DFT results

Task: estimate the r2SCAN+rVV10 result for an F atom (in CF; bonded to C) of reacted CF2 (split into CF (on Al) and F (on Al)) on pristine aluminum (111) substrate (coverage 0.91 per nm²) (remark: other products may be lower).
Answer: fluorine–carbon bond length 1.38 Å and perpendicular height above the outermost heavy atom of the adsorbate-free substrate 2.6 Å

Q: What does r2SCAN+rVV10 give for an F atom (bonded to C; one of 3 alike) of intact adsorbed CF3COOH on a-HfO<sub>2</sub> functionalized with OH at 6.7 groups/nm² (coverage 0.84 per nm²) (remark: one small patch, and a learned potential made the glass; at best metastable, as a reacted form is lower; a bond of the surface opens)?
A: The fluorine–carbon bond length is 1.34 Å and the perpendicular height above the outermost heavy atom of the adsorbate-free substrate is 1.0 Å.

Task: estimate the r2SCAN+rVV10 result for an F atom (bonded to C; one of 4 alike) of gaseous tetrafluoroethylene (C2F4) (isolated molecule).
Answer: fluorine–carbon bond length 1.32 Å

Task: estimate the r2SCAN+rVV10 result for an F atom (bonded to C; one of 7 alike) of intact adsorbed octafluorocyclobutane on clean α-Al<sub>2</sub>O<sub>3</sub>(0001) surface (coverage 0.73 per nm²).
Answer: fluorine–carbon bond length 1.34 Å and perpendicular height above the outermost heavy atom of the adsorbate-free substrate 4.7 Å

Q: What does r2SCAN+rVV10 give for an F atom (in CF2; bonded to C; one of 2 alike) of reacted CF2 (inserted into a surface Si-O bond) on a-SiO<sub>2</sub> functionalized with OH at 4.1 groups/nm² (coverage 0.69 per nm²) (remark: one small patch, and a learned potential made the glass; the surface is metastable, as it has a lower form; other products may be lower)?
A: The fluorine–carbon bond length is 1.37 Å and the perpendicular height above the outermost heavy atom of the adsorbate-free substrate is 0.3 Å.

Q: What does r2SCAN+rVV10 give for an F atom (bonded to C; one of 3 alike) of intact adsorbed CF3COOH on bare NiSi(010), in the setting Pnma, whose b is the shortest axis (coverage 0.89 per nm²) (remark: the thin slab distorts; the surface is metastable, as it has a lower form; at best metastable, as a reacted form is lower)?
A: The fluorine–carbon bond length is 1.34 Å and the perpendicular height above the outermost heavy atom of the adsorbate-free substrate is 3.1 Å.

Task: estimate the r2SCAN+rVV10 result for an F atom (bonded to C; one of 6 alike) of intact adsorbed hexafluorobutadiene on bare Si(100), with buckled dimers (p(2×2)) (coverage 0.85 per nm²).
Answer: fluorine–carbon bond length 1.36 Å and perpendicular height above the outermost heavy atom of the adsorbate-free substrate 2.4 Å

Q: What does r2SCAN+rVV10 give for an F atom (in C2F3O2; bonded to C; one of 3 alike) of reacted CF3COOH (split into C2F3O2 (on Si) and H (on N)) on amorphous Si<sub>3</sub>N<sub>4</sub> bearing 4.3 NH<sub>2</sub> groups and 4.3 NH groups per square nanometer (coverage 0.86 per nm²) (remark: one small patch, and a learned potential made the glass; the surface is metastable, as it has a lower form; other products may be lower)?
A: The fluorine–carbon bond length is 1.34 Å and the perpendicular height above the outermost heavy atom of the adsorbate-free substrate is 2.6 Å.